With HSE06-D3(BJ)//r²SCAN+rVV10 with a ωB97M-V cluster correction, we obtain for the etch step (*O)3SiF + CH3F(g) → (*O)2SiF2 + *OCH3 (CH3F breaking the Si-O back bond) on amorphous SiO2 with 4.1 OH per nm² (at the Si that starts bonded to F at 1.58, O at 1.60, O at 1.61 and O at 1.63 Å, whose 1.63 Å bond breaks, 1.45 nm² cell) (remark: r2SCAN+rVV10 missed its lab check on barriers; one patch of a glass that a learned potential made; one site of one small amorphous model; the reference surface relaxed to a lower form; the surface is metastable, as it has a lower form) an activation barrier (from the adsorbed state) of 2.66 eV, a transition-state energy (relative to the separated reactants) of 2.29 eV, a reverse barrier of 3.72 eV and an overall barrier (largest rise from any state to a later one) of 2.66 eV. Calculations on the reaction Si-H* + SiCl4 → Si-SiCl3* + HCl (ligand exchange on a hydrogen-ended surface) on Si(100)-(2×1)-H with singly H-terminated dimer atoms (cell cross-section 1.18 nm² parallel to the surface) with rev-vdW-DF2//r²SCAN+rVV10 (remark: not checked against measurements) yield an activation barrier (from the adsorbed state) of 1.84 eV, a transition-state energy (relative to the separated reactants) of 1.54 eV, a reverse barrier (from the adsorbed products) of 1.37 eV and an overall barrier (largest rise from any state to a later one, desorption included) of 1.84 eV.